Computed values

wurtzite GaN alloyed with Er at 4.17% of the cation sites, zero pressure, one Ga46Er2N48 SQS; HSE06 on r²SCAN+rVV10 geometries (remark: this method missed its lab check; 4f levels left out); calculated band-gap energy (counting any defect levels) 3.27 eV
Fe (space group Im-3m), cleavage through a sheet of Ni on Fe sites in the (110) plane, 4.55 Ni per nm² or 1 per 4 primitive cells of the plane, neutral cell, cut between atomic planes 1.97 Å apart; DFT-PBEsol; largest magnetic moment on any atom after rigid separation by 2.2 Å 2.72 μ_B; maximum atomic moment m_max in the large-separation limit of rigid cleavage 2.70 μ_B
a free-standing (011) film of 8 cation layers cut from polar orthorhombic (Pca21) ZrO2, polar axis c, 1×2 cell, with 3 × (F⁻ added on the positive face and O replaced by F on the negative face) per 76 Å² cell; r²SCAN+rVV10 (remark: not checked against measurements; includes the effect of the field from its faces' net charge; it may have no barrier to the lower form; rough, as the bare film leaves this phase; only metastable); energy change ΔE on adding charges to the faces of the bare film by uptake of HF and loss of H2O (per pair, negative when favoured) -2.238 eV
aqueous oxidation of the Si-H bond of Si(SiH3)2F-H (a cluster model of silicon) by H2O2 with HF, +3 explicit H2O, [preassociated etchant] = 1 M, one-step oxidation; PBE0-D3(BJ)/SMD//B3LYP-D4 (remark: this method missed its lab check); free energy of activation ΔG_act (25 °C, max. rise from reactants or any prior minimum) 90.9 kJ mol⁻¹; log10 of the reaction rate per bond in 1/s from the Eyring equation at 25 °C with the preassociated etchant complex at 1 M -3.1
zinc-blende InP, Gd-on-In substitution, neutral defects, 1 × 10²⁰ cm⁻³, 300 K, RTA; r²SCAN + T-matrix and Boltzmann transport (remark: this method missed its lab check); ν at 50% cumulative κL 1.2 THz; mean free path below which phonons carry 50% of the heat 190 nm
formation of Hf(N(CH3)2)Cl3 and SiH3Cl from HfCl4 and SiH3N(CH3)2 by gas-phase ligand exchange; ωB97X-D3(BJ); Δ‡S at 298 K and 1 bar (singlet PES, referenced to separated reactants) -183.5 J/(mol K); zero-point energy of the singlet transition state relative to the separated reactants 5.4 kJ mol⁻¹
OSG network (SiCOH) of composition Si27C18O45H54 with 1.5 silicon atoms per CH3 group, reaction Si-O + HBr → Si-Br + H-O of one molecule with one Si-O bond, attack on Si bonded to 3 O and 1 C, cleaving one 1.63 Å bond to O that bridges 2 Si at 140°, site chosen for low TS energy; transition-state theory on r²SCAN+rVV10 (remark: not checked against measurements; the glass is a bond-switching model; rough, as the saddle's unstable mode wasn't resolved; no tunnelling or back reaction); log10(A/s⁻¹) at 25 °C (ZPE term included in A) 10.2; log10 of the first-order rate constant in s⁻¹ at 400 °C for a molecule adjacent to the bond 2.0; lg r at 400 °C (reaction frequency r per bond in s⁻¹, gas uptake equilibrated at 1 bar) -2.2; log10(A/s⁻¹) at 400 °C (ZPE term included in A) 10.9; log10 of the first-order rate constant in s⁻¹ at 900 °C for a molecule adjacent to the bond 6.0; lg r at 900 °C (reaction frequency r per bond in s⁻¹, gas uptake equilibrated at 1 bar) 0.9
dual cation-doped m-HfO2 (P21/c) with Gd on 3.12% and Sc on 3.12% of cation sites and charge-compensating vacancies on 1.56% of O sites, zero pressure, one Hf30GdScO63 SQS; r²SCAN+rVV10; mean Born effective charge on Gd atoms 3.97 e; mean Born effective charge on Hf atoms 5.11 e; mean Born effective charge on Sc atoms 3.77 e; mean Born effective charge on O atoms -2.56 e
Te_Se point defect in suspended monolayer InSe; r²SCAN+rVV10 (remark: not checked against measurements); E_f (q = 0) vs. solid Te and solid Se 0.50 eV
SiH3(NEt2) adsorbed on bare cubic TaN(100), distorted, coverage 0.65 per nm², intact; vdW-DF2 (remark: the thin slab distorts; the surface is metastable, as it has a lower form; at best metastable, as a reacted form is lower in r2SCAN+rVV10); shortest bond length between an Si atom of the adsorbate and an N atom of the surface 1.76 angstrom
Ge dangling-bond defect of the Ge_2O≡Ge type near the interface of GeO2 on Ge(001), 0.9 Å into the Ge from interface 1, total charge 0, reaction: Ge-H + H′2 → Ge-H′ + HH′; RPBE (remark: one path at one site in one model; an end point may not be fully relaxed; not checked against measurements); reactant-state energy measured from the neutral passivated site and a gas-phase H2 molecule at infinite separation 0.77 eV
Σ51 (1 1 10)[1-10] symmetric tilt grain boundary in bcc Ta; DFT-PBEsol (remark: not checked against measurements); work of separation per unit area 4.70 J m⁻²
Sn–O bond cleavage in Sn(OH)2F-OSn(OH)3 (a cluster model of SnO2) by HF together with H3O⁺ in aqueous solution, 1 M pre-complexed etchant, +3 explicit H2O, new metal-ligand bond forms first; LC-ωPBE-D3(BJ)/SMD//B3LYP-D4 (remark: this method missed its lab check; the vibrations don't confirm a saddle; includes the metal's uptake of water; the metal may hold too few waters; forms with a further bridge, which can be much lower, were left out); free energy of activation from the separated reactants to the first transition state at 25 °C (Sn–F bond formation with 2 hydrogen transfers) -86.6 kJ mol⁻¹
an O vacancy with added 2 F near the interface of amorphous SiO2 on amorphous InGaZnO4, 0.7 Å into the amorphous InGaZnO4 from interface 2; DFT-HSE06 (remark: one site in one model; shallow levels aren't counted); most stable charge state over the full EF range of the a-InGaZnO4 bandgap 0.00 e
diamond cubic Si (space group Fd-3m), interstitial As, charge 0, spin 1/2, about Cs symmetry, nucleus: Si with 4 Si at 2.31 to 2.38 Å, 2.83 Å from the atom with the most spin, mean of 2 alike; DFT-HSE06 (remark: the isotropic part lacks core polarization); smallest-magnitude principal value of the ²⁹Si hyperfine tensor -22.5 MHz; ²⁹Si hyperfine parameter A2 (principal values ordered by magnitude) -25.1 MHz; largest-magnitude principal value of the ²⁹Si hyperfine tensor -28.2 MHz
non-crystalline In–Ga–Zn oxide with [In]:[Ga]:[Zn] = 1:3:2, O atom (bonded to 1 In, 1 Ga and 1 Zn; 3.23 Å from the defect) at interstitial H (charge -1; as a hydroxyl; nearest metals Zn at 2.4 Å, In at 2.7 Å, Ga at 2.7 Å, Zn at 2.7 Å and In at 2.8 Å); DFT-r2SCAN (remark: such values missed their lab check; a learned potential made the glass; metals trap two of the electrons, and in HSE06 such forms are almost never as stable as charge +1; includes a lasting rearrangement of the glass); nuclear quadrupole coupling constant C_Q of ¹⁷O 4.06 MHz; asymmetry parameter η of the electric field gradient tensor 0.47
amorphous Al2O3 surface with an OH density of 7.2 nm⁻², reaction HfCp2Cl2 → Hf(C5H5)2Cl* + Cl* (HfCp2Cl2 = dichlorobis(cyclopentadienyl)hafnium), cell footprint 1.11 nm², gas pressure set to 10 Pa; transition-state theory on rev-vdW-DF2//r²SCAN+rVV10 (remark: this method missed its lab check on sticking probabilities; one patch of a glass that a learned potential made; the slab has a lower form); decadic logarithm of the rate coefficient in s⁻¹ for reaction out of the adsorbed state at 250 °C 10.9
the reaction acac* → CH3C(O)CHC(CH2)O* + H* on Ni(111), acac: acetylacetonate; r²SCAN+rVV10//rev-vdW-DF2 (remark: the same calculation in rev-vdW-DF2 missed its lab check); activation barrier relative to the adsorbed reactant 0.85 eV
SiH3OCH(CH2N(CH3)2)(CH3)* → SiH2OCH(CH2N(CH3)2)(CH3)* + H* on the Si-terminated NiSi2(111) surface; harmonic transition-state theory on RPBE//rev-vdW-DF2 (remark: it probably has a faster way to split; the reactant is unbound in this method, so this means little); log10 k_fwd (s⁻¹) at 200 °C 3.2; log10 k_fwd (s⁻¹) at 300 °C 4.8; log10 k_fwd (s⁻¹) at 400 °C 5.9
an isolated pair of neutral Ne and Pd atoms, lowest electronic state found, positive if the Pd end is positive; scalar-relativistic r²SCAN; dipole at 1.8 Å internuclear separation -0.58 D; dipole at 2 Å internuclear separation -0.50 D; dipole at 2.2 Å internuclear separation -0.43 D; dipole at 2.4 Å internuclear separation -0.34 D; dipole at 2.6 Å internuclear separation -0.26 D
CH3CH2CH3 adsorbed on the (10-12) facet of NbSi2 with Si as the terminating layer; RPBE//rev-vdW-DF2 (remark: the same calculation in rev-vdW-DF2 missed its lab check); Ead (negative = bound) 0.16 eV; E_f (vs. CH4(g), H2(g)) 1.76 eV
CH3N(CH2)CH2CHN(CH3)CH3(a) → CH3N(CH2)CH2CHN(CH2)CH3(a) + H(a) on CoSi(100)-Co/Si; harmonic transition-state theory on r²SCAN+rVV10//rev-vdW-DF2 (remark: the same calculation in rev-vdW-DF2 missed its lab check on barriers; the slab's lower magnetic state isn't used); log10 k_fwd (s⁻¹) at 200 °C 6.1; log10 k_fwd (s⁻¹) at 300 °C 7.4; log10 k_fwd (s⁻¹) at 400 °C 8.4; log10(k_rev/s⁻¹) at 300 °C, per site at unit coverages 10.1
W(NtBu)2(NMe2)2 adsorbed on α-cristobalite SiO2(101) with 4.9 single silanols per nm², 0.61 intact molecules per nm²; HSE06-D3//r²SCAN+rVV10 (remark: the same calculation in r2SCAN+rVV10 missed its lab check); energy of adsorption, negative when adsorption is favorable -1.12 eV
gas-phase dissociative electron capture by [GeH2(py)] producing H⁻ and neutral [GeH(py)], py: pyridine; r²SCAN-D4//ωB97X-D3(BJ) (remark: not checked against measurements); Eth (thermochemical, 0 K) 2.00 eV
non-crystalline In–Ga–Zn oxide with [In]:[Ga]:[Zn] = 10:1:1, In atom (bonded to 6 O at 2.14 to 2.27 Å), no defects, quench #4; HSE06 on r²SCAN geometries (remark: such values missed their lab check, which had only other elements; a learned potential made the glass); nuclear quadrupole interaction constant C_Q(¹¹⁵In) 174 MHz
Ti2N (space group #136), Mo diffusion via vacancies, substituting for Ti, as a complex with a vacant Ti site; DFT-r2SCAN (remark: not checked against measurements; activation energies built on it missed their lab check); activation energy for migration in three dimensions 3.26 eV; E_saddle,max (solute hops) − E_min (solute–vacancy pair) 3.26 eV
decomposition of surface-bound SiH2OC(CH3)(CHC(CH3)(O)) to adsorbed acetylacetonate and adsorbed SiH2 on rhodium (211), acac: acetylacetonate; optB88-vdW//rev-vdW-DF2 (remark: the same calculation in rev-vdW-DF2 missed its lab check; the barrier may be too low, as DFT didn't follow the whole path); activation barrier relative to the adsorbed reactant 0.75 eV
F atom elimination from AsF2Cl upon gas-phase electron capture to leave the AsFCl⁻ anion; B2GP-PLYP-D3(BJ)//ωB97X-D3(BJ) (remark: not checked against measurements); Eth (thermochemical, 0 K) 3.29 eV
amorphous In-Ga-O with In:Ga = 1:5, Ga atom (neighbours O at 1.76, 1.83, 1.85 and 1.90 Å; nearest metal Ga at 2.97 Å; 4.24 Å from the defect) at an O vacancy (charge +1; the missing O was bonded to 1 In and 2 Ga; nearest metals Ga at 2.1 Å, In at 2.1 Å, Ga at 2.6 Å, Ga at 2.9 Å and Ga at 3.4 Å); LAK on r²SCAN geometries (remark: not checked against measurements; a learned potential made the glass; it may ionize in a larger cell; the isotropic part lacks core polarization; this form is never the stable one in HSE06); isotropic hyperfine parameter for ⁶⁹Ga 149 MHz; ⁶⁹Ga hyperfine tensor principal component with the smallest absolute value 144 MHz; ⁶⁹Ga hyperfine principal value (intermediate in magnitude) 144 MHz; largest-magnitude principal value of the ⁶⁹Ga hyperfine tensor 160 MHz
stepped Cu(100) surface with a single Rh adatom at a close-packed step; transition-state theory on PBEsol with r²SCAN+rVV10's prefactor (remark: the same calculation in r2SCAN+rVV10 missed its lab check on barriers; the adatom is metastable, as it's lower once it enters or rearranges the surface); per-path rate constant for interlayer hopping down the step at 25 °C 2.2e-16 s⁻¹; per-path rate constant for interlayer hopping down the step at 100 °C 1.1e-10 s⁻¹; per-path rate constant for interlayer hopping down the step at 250 °C 0.00034 s⁻¹; per-path rate constant for interlayer hopping down the step at 400 °C 1.3 s⁻¹
amorphous phase of InGaZnO4 (270 K/ps quench), Ga atom (bonded to 4 O; 3.32 Å from the defect) at interstitial H (charge -1; as a hydroxyl; nearest metals In at 2.5 Å, In at 2.5 Å, In at 2.8 Å, Zn at 2.8 Å and In at 3.0 Å); HSE06 on r²SCAN geometries (remark: such values missed their lab check; a learned potential made the glass; metals trap two of the electrons, and in HSE06 such forms are almost never as stable as charge +1); ⁷¹Ga C_Q 12.7 MHz
Mo(110), with half a layer of O in threefold hollows (2×1), C atom (bonded to 3 H and N; C-N 1.48 Å; one of 5 alike) of intact adsorbed HfCp(NMe2)3, coverage 0.89 per nm²; r²SCAN+rVV10 (remark: at best metastable, as a reacted form is lower); bond distance R(C–H) 1.09 angstrom; height along the surface normal, measured from the adsorbate-free slab's topmost heavy atom 1.8 angstrom